| Crystal | Symmetry | Case | Theory | Remark | Result |
|---|---|---|---|---|---|
| 4H-silicon carbide | - | Ta$_{\mathrm{i}}$ diffusion, path: the lowest for long-range travel within one plane, charge 0 | HSE06 | a rival form or path lies close; not checked against measurements | ΔV$_m$ (> 0 if the migration barrier rises under compression) 3.7 Å3 |
| c-indium oxide | - | diffusion of oxygen-site fluorine via oxygen vacancies, path: the lowest for long-range travel, charge +3 | PBEsol | the pair may not be bound; a rival form or path lies close; not checked against measurements | ΔV$_m$ (> 0 if the migration barrier rises under compression) 2.9 Å3; lowest slope of migration energy vs. tensile biaxial strain in the (001) plane among hop orientations -62 meV/%; strain derivative of the migration barrier for biaxial strain in the (001) plane (tensile positive), maximum over orientations -2 meV/%; minimum strain derivative of the migration barrier over orientations, uniaxial stress along [110] (tensile strain positive) -43 meV/%; upper limit over orientations of the slope of hopping barrier versus tensile strain, uniaxial loading along [110] 28 meV/% |
| monoclinic hafnium oxide | P2$_1$/c | S$_{\mathrm{i}}$ diffusion, path: the lowest for long-range travel within one plane, charge +2 | HSE06 | a rival form or path lies close; not checked against measurements | ΔV$_m$ (> 0 if the migration barrier rises under compression) 9.5 Å3; dE_m/dε for in-plane biaxial strain, (001) plane (ε > 0 in tension) 81 meV/%; strain sensitivity of the diffusion (migration) barrier, ∂E$_m$/∂ε, uniaxial stress along [100], tension positive -57 meV/% |
| beta-gallium oxide | - | diffusion of gallium-site aluminum via gallium vacancies, path: the lowest for long-range travel along one line, charge -3 | HSE06 | depends on the cell's size; a rival form or path lies close; not checked against measurements | ΔV$_m$ (> 0 if the migration barrier rises under compression) 6.5 Å3; dE_m/dε for in-plane biaxial strain, (001) plane (ε > 0 in tension) -79 meV/%; strain sensitivity of the diffusion (migration) barrier, ∂E$_m$/∂ε, uniaxial stress along [100], tension positive 86 meV/% |
| diamond cubic silicon | - | B$_{\mathrm{i}}$ diffusion, path: the lowest for long-range travel, charge -1 | HSE06 | the same calculation in r2SCAN missed its lab check | ΔV$_m$ (> 0 if the migration barrier rises under compression) 5.5 Å3; lowest slope of migration energy vs. tensile biaxial strain in the (001) plane among hop orientations -197 meV/%; strain derivative of the migration barrier for biaxial strain in the (001) plane (tensile positive), maximum over orientations 87 meV/%; minimum strain derivative of the migration barrier over orientations, uniaxial stress along [110] (tensile strain positive) -100 meV/%; upper limit over orientations of the slope of hopping barrier versus tensile strain, uniaxial loading along [110] 66 meV/% |
| diamond-cubic germanium | - | Ca$_{\mathrm{i}}$ diffusion, path: the lowest for long-range travel, charge +2 | HSE06 | the same calculation in r2SCAN missed its lab check | ΔV$_m$ (> 0 if the migration barrier rises under compression) 6.0 Å3; dE_m/dε for in-plane biaxial strain, (001) plane (ε > 0 in tension) -35 meV/%; minimum strain derivative of the migration barrier over orientations, uniaxial stress along [110] (tensile strain positive) -65 meV/%; upper limit over orientations of the slope of hopping barrier versus tensile strain, uniaxial loading along [110] 30 meV/% |
| Ta | Im-3m | F migration by the interstitial mechanism, path: the lowest for long-range travel | r2SCAN | the same calculation in PBEsol missed its lab check | ΔV$_m$ (> 0 if the migration barrier rises under compression) 1.9 Å3; lowest slope of migration energy vs. tensile biaxial strain in the (110) plane among hop orientations -30 meV/%; strain derivative of the migration barrier for biaxial strain in the (110) plane (tensile positive), maximum over orientations -7 meV/%; minimum strain derivative of the migration barrier over orientations, uniaxial stress along [100] (tensile strain positive) -16 meV/%; upper limit over orientations of the slope of hopping barrier versus tensile strain, uniaxial loading along [100] 15 meV/% |
| MnP-type NiSi | Pnma | Zn migration by the vacancy mechanism, path: the lowest for long-range travel along one line, on Ni's site, paired with a vacancy of Ni | r2SCAN | a rival form or path lies close; not checked against measurements | ΔV$_m$ (> 0 if the migration barrier rises under compression) 9.2 Å3; dE_m/dε for in-plane biaxial strain, (001) plane (ε > 0 in tension) 94 meV/%; strain sensitivity of the diffusion (migration) barrier, ∂E$_m$/∂ε, uniaxial stress along [100], tension positive -44 meV/% |
| alpha-tungsten | - | F$_{\mathrm{i}}$ diffusion, path: the lowest for long-range travel | r2SCAN | the same calculation in PBEsol missed its lab check | ΔV$_m$ (> 0 if the migration barrier rises under compression) 0.1 Å3; lowest slope of migration energy vs. tensile biaxial strain in the (110) plane among hop orientations -140 meV/%; strain derivative of the migration barrier for biaxial strain in the (110) plane (tensile positive), maximum over orientations 26 meV/%; minimum strain derivative of the migration barrier over orientations, uniaxial stress along [100] (tensile strain positive) -76 meV/%; upper limit over orientations of the slope of hopping barrier versus tensile strain, uniaxial loading along [100] 36 meV/% |
| α-Ti | P63/mmc | B migration by the interstitial mechanism, path: the lowest for long-range travel within one plane | RPBE | the same calculation in PBEsol missed its lab check | ΔV$_m$ (> 0 if the migration barrier rises under compression) -1.2 Å3; dE_m/dε for in-plane biaxial strain, (001) plane (ε > 0 in tension) -10 meV/%; minimum strain derivative of the migration barrier over orientations, uniaxial stress along [100] (tensile strain positive) -58 meV/%; upper limit over orientations of the slope of hopping barrier versus tensile strain, uniaxial loading along [100] 24 meV/% |
| alpha-alumina | - | Zr$_{\mathrm{i}}$ diffusion, path: the lowest for long-range travel along one line, charge +2 | r2SCAN | a rival form or path lies close; not checked against measurements | ΔV$_m$ (> 0 if the migration barrier rises under compression) 1.8 Å3; dE_m/dε for in-plane biaxial strain, (001) plane (ε > 0 in tension) -61 meV/%; minimum strain derivative of the migration barrier over orientations, uniaxial stress along [100] (tensile strain positive) -69 meV/%; upper limit over orientations of the slope of hopping barrier versus tensile strain, uniaxial loading along [100] 5 meV/% |
| fcc copper | - | diffusion of copper-site titanium via copper vacancies, path: the lowest for long-range travel | RPBE | a rival form or path lies close; the same calculation in PBEsol missed its lab check | ΔV$_m$ (> 0 if the migration barrier rises under compression) 2.2 Å3; lowest slope of migration energy vs. tensile biaxial strain in the (111) plane among hop orientations -28 meV/%; strain derivative of the migration barrier for biaxial strain in the (111) plane (tensile positive), maximum over orientations -16 meV/%; minimum strain derivative of the migration barrier over orientations, uniaxial stress along [100] (tensile strain positive) -58 meV/%; upper limit over orientations of the slope of hopping barrier versus tensile strain, uniaxial loading along [100] 34 meV/% |
| cubic yttrium oxide | Ia-3 | diffusion of oxygen-site carbon via oxygen vacancies, path: the lowest for long-range travel, charge 0 | HSE06 | a rival form or path lies close; not checked against measurements | ΔV$_m$ (> 0 if the migration barrier rises under compression) 9.9 Å3; lowest slope of migration energy vs. tensile biaxial strain in the (001) plane among hop orientations -209 meV/%; strain derivative of the migration barrier for biaxial strain in the (001) plane (tensile positive), maximum over orientations 7 meV/%; minimum strain derivative of the migration barrier over orientations, uniaxial stress along [110] (tensile strain positive) -95 meV/%; upper limit over orientations of the slope of hopping barrier versus tensile strain, uniaxial loading along [110] 15 meV/% |
| cubic indium phosphide | F-43m | diffusion of phosphorus-site nitrogen via phosphorus vacancies, path: the lowest for long-range travel, charge +1 | HSE06 | a rival form or path lies close; the same calculation in r2SCAN missed its lab check | ΔV$_m$ (> 0 if the migration barrier rises under compression) 11.2 Å3; lowest slope of migration energy vs. tensile biaxial strain in the (001) plane among hop orientations -65 meV/%; strain derivative of the migration barrier for biaxial strain in the (001) plane (tensile positive), maximum over orientations -12 meV/%; minimum strain derivative of the migration barrier over orientations, uniaxial stress along [110] (tensile strain positive) -104 meV/%; upper limit over orientations of the slope of hopping barrier versus tensile strain, uniaxial loading along [110] 47 meV/% |
| monoclinic zirconia | - | diffusion of zirconium-site hafnium via zirconium vacancies, path: the lowest for long-range travel along one line, charge -4 | PBEsol | a rival form or path lies close; not checked against measurements | ΔV$_m$ (> 0 if the migration barrier rises under compression) -5.3 Å3; dE_m/dε for in-plane biaxial strain, (001) plane (ε > 0 in tension) 23 meV/%; strain sensitivity of the diffusion (migration) barrier, ∂E$_m$/∂ε, uniaxial stress along [100], tension positive 21 meV/% |
| HZO | Pc | F$_{\mathrm{i}}$ diffusion, an ordered alloy, path: the lowest for long-range travel along one line, charge -1 | PBEsol | a rival form or path lies close; not checked against measurements | ΔV$_m$ (> 0 if the migration barrier rises under compression) 0.1 Å3; dE_m/dε for in-plane biaxial strain, (001) plane (ε > 0 in tension) 64 meV/%; strain sensitivity of the diffusion (migration) barrier, ∂E$_m$/∂ε, uniaxial stress along [100], tension positive 5 meV/% |